At the HSE06 level, wurtzite GaN with 25% Nd on the cation sublattice (unstressed, disorder represented by a single Ga₃₆Nd₁₂N₄₈ quasirandom cell) (remark: this method missed its lab check; 4f levels left out) shows a computed band gap (counting any defect levels) of 2.64 eV.
According to PBEsol, monoclinic ZrO₂, space group P21/c, with Zn on 3.12% and Mo on 3.12% of cation sites (unstressed, disorder represented by a single Zr₃₀ZnMoO₆₄ quasirandom cell) (remark: not checked against measurements) has a computed band gap (counting any defect levels) of 1.73 eV.
According to DD-PBE0 on r²SCAN+rVV10 geometries, N-substituted rutile TiO₂ with interstitial hydrogen (16-f.u. supercell, 1 N_O, 1 H_i) (lowest-energy arrangement identified, zero stress, space group Cm (No. 8)) (remark: not checked against measurements; the rutile cell can't hold a distortion that may lower it) has a computed band gap of 3.08 eV.
According to HSE06 on r²SCAN+rVV10 geometries, the polar Pca2₁ phase of ZrO₂ with 6.25 cat.% Ce ((111) layer under equibiaxial strain of -3%, one Zr₃₀Ce₂O₆₄ special quasi-random cell, domain-wall-free switching with interchange of spacer and polar sublayers) has a computed band gap (at the transition state) of 4.15 eV.
At the HSE06 on r²SCAN+rVV10 geometries level, HfO₂ (Pca2₁) (film orientation (011), biaxial strain +1%, switching mode uniform, path with polar and spacer layers exchanged) shows a computed band gap (at the transition state) of 6.39 eV.
At the r2SCAN level, ZB ZnO containing 16.7% strontium (cation basis) (unstressed, disorder represented by a single Zn₄₀Sr₈O₄₈ quasirandom cell) (remark: the same calculation in HSE06 missed its lab check) shows a computed band gap (counting any defect levels) of 1.56 eV.
At the HSE06 on r²SCAN+rVV10 geometries level, wurtzite AlN alloyed with Ca and Hf at 12.5% and 12.5% of the cation sites, respectively (unstressed, disorder represented by a single Al₃₆Ca₆Hf₆N₄₈ quasirandom cell) (remark: this method missed its lab check) shows a computed band gap (counting any defect levels) of 2.91 eV.
At the HSE06 on r²SCAN+rVV10 geometries level, the AbC BcA stacking configuration of parallel bilayer SnSe₂ (stacking order: bottom → top, anions: uppercase) (remark: not checked against measurements) shows a computed band gap of 1.21 eV.